Simulation summary

We ran r2SCAN+rVV10 on a surface Ti atom (bonded to 5 O, and to O of the adsorbate; 1.6 Å below the adsorbate-free surface's top heavy atom) beside intact adsorbed BuOH on hydroxyl-covered anatase TiO2(001) with a terminal OH density of 4.7 × 10¹⁴ cm⁻² (coverage 0.78 per nm²) (remark: the real surface's full reconstruction is left out) and found that its shortest bond length Ti-O is 1.82 Å, its longest bond length Ti-O is 1.99 Å and its bond length Ti-O (to the adsorbate) is 2.16 Å.